Computed values

formula	case	functional	remark	zero-point correction to the activation barrier [eV]
otherwise H-saturated Si(001)-2×1 with in-plane strain ε∥ = −3.0%	reaction Cl* + H* → HCl(g) (recombinative desorption) at the two atoms of one dimer (Si-Cl and Si-H), surface supercell of 2.22 nm²	r²SCAN+rVV10	the saddle may be that of another motion	-0.05